fcc elemental iron (space group No. 225), uniaxial strain ∥ [110]: -1.5%, transverse dimensions constant
functional: r2SCAN+SOC
density of states within about 0.2 eV of the Fermi energy: 0.826 states/eV per atom
largest on-site spin moment: 2.846 μ_B
highest atom-resolved orbital moment mL in absolute value: 0.045 μ_B
measured: unstrained Fe (γ, Fm-3m): ordered moment 0.7 μB (for Fe, neutron diffraction)

Ca3CuN2O (space group P4/mmm), +1% uniaxial strain along [001]
functional: HSE06
density of states within about 0.2 eV of the Fermi energy: 0.385 states/eV per atom
strain energy Es: 0.954 meV/atom
stress along the uniaxial loading direction (positive for tension): 2.001 GPa

Ti5In (space group Cmmm), -0.75% uniaxial strain along [010]
functional: PBEsol
density of states within about 0.2 eV of the Fermi energy: 1.346 states/eV per atom
strain energy Es: 0.201 meV/atom
stress along the uniaxial loading direction (positive for tension): -0.324 GPa

orthorhombic Ge2Te2Se (space group No. 36)
functional: HSE06
density of states within about 0.2 eV of the Fermi energy: 0.353 states/eV per atom

hexagonal HoCo3B2 (space group No. 191)
functional: PBEsol
remark: doubtful
density of states within about 0.2 eV of the Fermi energy: 1.380 states/eV per atom
spin polarisation near the Fermi level: -64.73 %

SnV2Te4 (space group C2/m)
functional: r2SCAN
density of states within about 0.2 eV of the Fermi energy: 0.479 states/eV per atom

tetragonal RhCo3Ag3Au (space group No. 115), fixed RhCo3Ag3Cu cell
functional: BEEF-vdW
density of states within about 0.2 eV of the Fermi energy: 1.131 states/eV per atom
spin polarisation near the Fermi level: -72.10 %
largest on-site spin moment: 1.792 μ_B

trigonal Zr4FeAl2O (space group No. 164)
functional: PBEsol
density of states within about 0.2 eV of the Fermi energy: 0.604 states/eV per atom